| Crystal | measured | Functional | Remark | Result |
|---|---|---|---|---|
| Ge2As2Te5 (0001) contacted by YGe (001) | - | r2SCAN+rVV10 with HSE06 band edges | this method failed a lab check: a barrier's change between two metals on one substrate | electron injection barrier 0.0783 eV; hole injection barrier 0.373 eV |
| Mg (0001)/ML BiOBr contact | - | r2SCAN+rVV10 with HSE06 band edges | this method failed a lab check: a barrier's change between two contacts, against spectra | electron injection barrier -0.518 eV; hole injection barrier 3.63 eV |
| Zn deposited on AlP (001) | - | r2SCAN with HSE06 band edges | this method failed a lab check: a barrier's change between two contacts on one III–V crystal; this method failed a lab check: a barrier's change between two nitrides or other such compounds on Si or Ge | electron injection barrier 0.809 eV; hole injection barrier 1.45 eV |
| Fm-3m TiN(100) on P21/c Ag2SiS3(001) | - | r2SCAN+rVV10 with HSE06 band edges | this method failed a lab check: a barrier's change between two metals on one substrate | electron injection barrier 0.0486 eV; hole injection barrier 2.46 eV |
| I4/mmm MoSi2(101) on P3m1 CuScS2(11-20) | - | r2SCAN+rVV10 with HSE06 band edges | this method failed a lab check: a barrier's change between two metals on one substrate | electron injection barrier 0.645 eV; hole injection barrier 1.20 eV |
| Ru (0001)/SrHfO3 (001) interface | - | r2SCAN+rVV10 with HSE06 band edges | - | electron injection barrier 2.12 eV |
| P63/mmc CrSb(10-11) on P63/mmc BN(0001) | - | r2SCAN+rVV10 with HSE06 band edges | this method failed a lab check: a barrier's change between two metals on one substrate | electron injection barrier 1.63 eV; hole injection barrier 3.89 eV |
| MgGeP2 (001) contacted by Nb3Au (100) | - | r2SCAN+rVV10 with HSE06 band edges | this method failed a lab check: a barrier's change between two metals on one substrate | electron injection barrier 0.673 eV; hole injection barrier 1.41 eV |
| Nb (110)/NaF (001) interface | - | r2SCAN+rVV10 with HSE06 band edges | - | electron injection barrier 2.24 eV |
| Li deposited on Ge (110) | - | r2SCAN with HSE06 band edges | - | electron injection barrier 0.264 eV; hole injection barrier 0.389 eV |
| amorphous Si0.8Ca0.2O1.8 on 4H-SiC | - | r2SCAN with hybrid band edges | a learned potential made the glass; this method failed a lab check: barrier for electrons | conduction band offset of Si0.8Ca0.2O1.8 with respect to 4H-SiC 2.67 eV |
| InGaAs2 (100) [zincblende (110)] contacted by Pt2Si (100) | - | r2SCAN+rVV10 with HSE06 band edges | this method failed a lab check: a barrier's change between two metals on one substrate | electron injection barrier -0.00207 eV; hole injection barrier 0.561 eV |
| AlGa3N4 (010) [wurtzite (11-20)] contacted by Re (10-11) | Re on Al0.25Ga0.75N: Schottky barrier for electrons 1.68 eV (film, strained layer on GaN with 2DEG) | r2SCAN+rVV10 with HSE06 band edges | this method failed a lab check: a barrier's change between two metals on one substrate | electron injection barrier 1.38 eV; hole injection barrier 2.35 eV |
| SrO (100) contacted by AuSn (0001) | - | r2SCAN+rVV10 with HSE06 band edges | this method failed a lab check: a barrier's change between two metals on one substrate | electron injection barrier 2.50 eV; hole injection barrier 2.27 eV |
| RuAl2 (001) contacted by Ni3S2 (21-31) | - | r2SCAN+rVV10 with HSE06 band edges | this method failed a lab check: a barrier's change between two metals on one substrate | electron injection barrier 0.658 eV; hole injection barrier -0.0641 eV |
| SrCaSn (101) contacted by NiSi (011) | - | r2SCAN+rVV10 with HSE06 band edges | this method failed a lab check: a barrier's change between two metals on one substrate | electron injection barrier 0.158 eV; hole injection barrier 0.461 eV |
| AgYTe2 (001) contacted by PdCu3 (100) | - | r2SCAN+rVV10 with HSE06 band edges | this method failed a lab check: a barrier's change between two metals on one substrate | electron injection barrier 0.568 eV; hole injection barrier 0.868 eV |
| Sn deposited on In2AsP (001) | - | r2SCAN with HSE06 band edges | this method failed a lab check: a barrier's change between two contacts on one III–V crystal; this method failed a lab check: a barrier's change between two nitrides or other such compounds on Si or Ge | electron injection barrier -0.316 eV; hole injection barrier 1.07 eV |
| Rh (111)/WO3 (001) interface | - | r2SCAN+rVV10 with HSE06 band edges | - | electron injection barrier 0.353 eV |
| Fm-3m Ir2P(110) on P4mm PbTiO3(100) | - | r2SCAN+rVV10 with HSE06 band edges | this method failed a lab check: a barrier's change between two metals on one substrate | electron injection barrier 1.28 eV; hole injection barrier 1.57 eV |
| OsSb2 (110) contacted by Pt (110) | - | r2SCAN+rVV10 with HSE06 band edges | this method failed a lab check: a barrier's change between two metals on one substrate | electron injection barrier 0.0604 eV; hole injection barrier 0.824 eV |
| cubic La2O3 (110) contacted by RuAl (110) | - | r2SCAN+rVV10 with HSE06 band edges | this method failed a lab check: a barrier's change between two metals on one substrate | electron injection barrier 2.09 eV; hole injection barrier 2.82 eV |
| AlN (11-20) contacted by CrSb (0001) | - | r2SCAN+rVV10 with HSE06 band edges | this method failed a lab check: a barrier's change between two metals on one substrate | electron injection barrier 2.65 eV; hole injection barrier 3.00 eV |
| Dy deposited on AlAs (110) | - | r2SCAN with HSE06 band edges | this method failed a lab check: a barrier's change between two contacts on one III–V crystal; this method failed a lab check: a barrier's change between two nitrides or other such compounds on Si or Ge; 4f levels left out | electron injection barrier 0.811 eV; hole injection barrier 1.18 eV |